DFT results

We ran RPBE//r2SCAN+rVV10 on the reaction MoOCl4 → MoCl4* + O* (in which further bonds part too) on TiN(111) with F adsorbed at full coverage in the would-be N positions of the next layer (0.93 nm² cell) (remark: r2SCAN+rVV10 missed its lab check on barriers; a structure isn't fully relaxed; includes a rearrangement of the surface; its electronic state is in doubt; other bonds change too; the path was followed in a higher electronic state; the saddle may be that of another motion) and found that its surface reaction barrier starting from the adsorbed state is 0.53 eV. When the reaction Mo(PhEt)2 → Mo(PhEt)* + PhEt (with further changes of bonds; Mo(PhEt)2 = bis(ethylbenzene)molybdenum) on dried amorphous SiO2, with strained, exposed Si and 1.4 free OH per nm² (1.45 nm² cell) is calculated with rev-vdW-DF2//r2SCAN+rVV10 (remark: r2SCAN+rVV10 missed its lab check on barriers; a lower path may exist; a spin crossing wasn't calculated; one patch of a glass that a learned potential made; other bonds change too; the path was followed in a higher electronic state; the saddle may be that of another motion; the slab has a lower form), the surface reaction barrier starting from the adsorbed state is 1.20 eV and the E$_{TS}$ relative to the separated reactants is 0.24 eV. When the reaction O-[C4H12NSi]* + Hf(OiPr)4 → O-Hf(OiPr)3* + [C4H12NSi]OiPr (Hf(OiPr)4 = tetraisopropoxohafnium) at a full inhibitor layer of bis(dimethylamino)dimethylsilane (bound by SiMe2(NMe2)2 + H* → SiC4H12N* + C2H7N; 1.7 per nm²), less one molecule per cell, on a-HfO$_{2}$ slab with 6.7 surface OH per nm² (1.19 nm² cell) is calculated with rev-vdW-DF2//r2SCAN+rVV10 (remark: not checked against measurements; crowded by its periodic images; one patch of a glass that a learned potential made), the surface reaction barrier starting from the adsorbed state is 1.47 eV.